Computed values

## GaInLiNaS4 (P1, No. 1)
TM results
remark: doubtful: it includes the strain energy of another functional's geometry
ΔH_f: -0.91 eV/atom

## Cu2MgGeSe4 (I-42m, No. 121)
rSCAN results
remark: doubtful: it includes the strain energy of another functional's geometry
ΔH_f: -0.58 eV/atom

## GaAlCoY (Cmc21, No. 36)
AM05 results
remark: doubtful: it includes the strain energy of another functional's geometry
ΔH_f: -0.55 eV/atom

## Sb4SSe5 (C2/m, No. 12)
HSE06 results
remark: doubtful: it includes the strain energy of another functional's geometry
ΔH_f: -0.18 eV/atom

## Al4GaN2As3 (R3m, No. 160)
mBEEF results
remark: doubtful: it includes the strain energy of another functional's geometry
ΔH_f: -0.48 eV/atom

## PbCu2Te3 (Imm2, No. 44)
HSE06 results
ΔH_f: -0.18 eV/atom

## Mg3CdBeSeTe4 (Cm)
r2SCAN results
ΔH_f: -0.85 eV/atom

## MgHg2ZnSe4 (Ama2)
PBEsol results
ΔH_f: -0.54 eV/atom